Ta5W2VC8 (Cm), neutral Ta vacancy (site 1 of 5), 48-atom cell | DFT-r2SCAN | avg. 1NN radial relaxation around the defect (+ outward, − inward) 0.047 Å | maximum host-atom displacement 0.318 Å
HfZrAl (P63/mmc) | DFT-HSE06 | polycrystalline transverse sound velocity 2.793 km/s | Debye temperature from elastic wave velocities 339.4 K
tetragonal Pd$_3$ZnIn$_2$ (P4/mmm, no. 123), (1 0 1) facet, 12.0 Å film | DFT-r2SCAN | mean nearest-neighbor separation 2.658 Å | vertical distance between the film's topmost and bottommost nuclei 11.20 Å | minimum interatomic distance 2.515 Å
orthorhombic Zr$_2$Ge$_3$SiN$_8$ (Imm2, no. 44), neutral vacant germanium site (4-fold site), 28-atom cell, from the pure elements | SCAN (remark: doubtful: it includes the strain energy of another functional's geometry) | formation energy 6.70 eV